First-principles data

| Compound | Symmetry | System | Functional | Calculated minimum direct energy gap [eV] |
|---|---|---|---|---|
| LiSO3F | C2/m | sheet, 2 layers | r2SCAN+rVV10 | 6.948 |